orthorhombic Ga₂BaSe₂S₂ (#66) by r2SCAN+rVV10 => quadrupole coupling size (Ga) 9.18 MHz, highest NQR line (Ga) 5.06 MHz, field gradient Vzz (Se) -21.7 ×10²¹ V/m², field gradient's asymmetry (Se) 0.50, field gradient Vzz (S) -9.45 ×10²¹ V/m², field gradient's asymmetry (S) 0.44
Ag5Zn4Ga (P4/mmm) by r2SCAN meta-GGA => bulk modulus 102 GPa